DFT results

Formula  Symmetry  Case  Method  Remark  ΔE_sub [eV]
chalcopyrite-type CuPN2  -  F substituting for N, 1/16 substitution  PET-MAD-S 1.6 (machine-learned potential)  -  0.16
macedonite (PbTiO3)  -  Pt substituting for Ti, 1/6 substitution  r2SCAN  -  8.88
ZrCoSi  Pnma, #62  Al substituting for Si, 1/8 substitution  vdW-DF-C09  doubtful: it includes the strain energy of another functional's geometry  1.42
Ta3AlC2 MAX phase  -  Ti substituting for Ta (3-fold site), 1/24 substitution  PET-OMAD-S (machine-learned potential)  -  -0.62
Ta2Fe3Ga  P63/mmc, #194  Al substituting for Ga, 1/6 substitution  PBEsol  -  -0.12
Mg3Zn8Al  R3m  Sn substituting for Al, 1 in 4  SevenNet-l3i5 (machine-learned potential)  -  0.11
Ca5Ge3O  Fmmm  Ga substituting for Ge (site 3 of 3), 1 in 12  PBEsol  -  0.40
Rh3Zn  I4/mmm, #139  Li substituting for Zn, 1/8 substitution  r2SCAN+SOC  doubtful: it includes the strain energy of another functional's geometry  0.56
CdZn2Te3  C2221, #20  Hg substituting for Zn (site 2 of 2), 1/8 substitution  PBEsol  doubtful: it relaxed to a cell whose proportions differ from the given one's by over 8%  0.53
NiB  Cmcm  P substituting for B, 1 in 12  HSE06  -  1.29
Y3AlO  Pm-3m, #221  Lu substituting for Y, 1/24 substitution  r2SCAN  -  0.18
YGe  Pnma  Al substituting for Ge, 1 in 16  HSE06  doubtful: it includes the strain energy of another functional's geometry  0.67
SrBi2O4  C2/m, #12  Lu substituting for Sr, 1/4 substitution  PET-OMat-S+D3(BJ) (machine-learned potential)  -  -1.94
HfAuIn  Cmcm, #63  Zn substituting for Au, 1/10 substitution  PET-OMat-S (machine-learned potential)  -  0.92
Sr2Bi2O5  P21/m, #11  Zr substituting for Bi (site 1 of 2), 1/8 substitution  r2SCAN  -  -4.41
Ga7Te10  R32, #155  Cu substituting for Ga (site 2 of 3), 1/14 substitution  r2SCAN  -  0.83